hybrid DFT (HSE06) gives neutral Sn_i in Br6InSnY in P312, no. 149 (simulation box of 27 atoms) a calculated widest gap near the Fermi level of 2.049 eV and a calculated gap between filled and empty levels of 2.049 eV. DFT (r2SCAN) predicts that a film with its surfaces parallel to the (010) planes of In5P4Sb (approx. thickness: 11 Å, orientation: {110} (parent cubic basis), substitution: As for outermost P) has an electron affinity of 4.0 eV. DFT (PBEsol) gives a film with its surfaces parallel to the (10-11) planes of aluminium diboride (AlB2) (≈10 Å thick, Al → Ti substitution at the outermost Al sites) a mean distance to the nearest neighbour of 1.899 Å, a height between the outermost atoms of 8.502 Å and a distance from a replaced site to the nearest atom of the rest of the film of 2.271 Å. DFT (PBEsol) predicts that V substituting for Ta (15-fold site) in Ta4Cr3 in Cmmm (1 in 16) has a density of states within about 0.4 eV of the Fermi level of 0.880 states/eV per atom. DFT (PBEsol) gives Ag2KO4V in I-42m, no. 121 a hole mass (harmonic mean over directions) of 0.963 m_e. HSEsol gives the (11-20) facet of rubidium nickel tribromide (RbNiBr3) in P63/mmc, no. 194 (14.5-Å-thick slab) (remark: not the ground state) an electron affinity of 3.8 eV. hybrid DFT (HSE06) gives C2Ge2Si3Sn(110) surface in Fmm2, no. 42 (7.4-Å-thick slab) (remark: doubtful: it includes the strain energy of another functional's geometry) a surface energy of 1.0 J/m2. hybrid DFT (HSE06) gives Ca2F8Rh(001) surface in C2/m, no. 12 (4.2-Å-thick slab) an electron affinity of 7.2 eV.